Calculated properties

1. AlN:Hf with compensating cation vacancies, layered hexagonal with the layers fixed flat, cation-site fractions 6.25% Hf and 2.08% vacant, -3% biaxial strain relative to the wurtzite phase's (0001) plane, one Al₄₄Hf₃N₄₈ SQS cell: HSE06 on r²SCAN+rVV10 geometries (remark: not checked against measurements) ΔEv (Ev minus that of the wurtzite film, anion-referenced) -0.15 eV, E_CBM − E_CBM(wurtzite film), aligned at the anions -0.05 eV
2. ZnO in the flat-layer P6_3/mmc-type hexagonal structure (planarity imposed), 8.33% of cation sites occupied by Ca, -1% biaxial strain relative to the wurtzite phase's (0001) plane, one Zn₄₄Ca₄O₄₈ SQS cell: HSE06 on r²SCAN+rVV10 geometries (remark: not checked against measurements) ΔEv (Ev minus that of the wurtzite film, anion-referenced) 0.04 eV, E_CBM − E_CBM(wurtzite film), aligned at the anions 0.41 eV
3. ZnO in the flat-layer P6_3/mmc-type hexagonal structure (planarity imposed), 25% of cation sites occupied by Be, +3% biaxial strain relative to the wurtzite phase's (0001) plane, one Zn₃₆Be₁₂O₄₈ SQS cell: HSE06 on r²SCAN+rVV10 geometries (remark: not checked against measurements) ΔEv (Ev minus that of the wurtzite film, anion-referenced) 0.10 eV, E_CBM − E_CBM(wurtzite film), aligned at the anions 0.18 eV